[MACE-MPA-0 (machine-learned potential)] HfZr (P-6m2), at 1.5 GPa: lowest optical phonon at the zone centre (negative if imaginary) = 64.32 cm⁻¹
[r²SCAN] 2H-germanium: lowest optical phonon at the zone centre (negative if imaginary) = 57.99 cm⁻¹
[SevenNet-0 (machine-learned potential)] platinum nickel silicide PtNi7Si4 (Pmm2, no. 25): lowest optical phonon at the zone centre (negative if imaginary) = -62.78 cm⁻¹
[PET-OMat-S (machine-learned potential)] copper iodide (CuI), isolated sheet: lowest optical phonon at the zone centre (negative if imaginary) = 23.48 cm⁻¹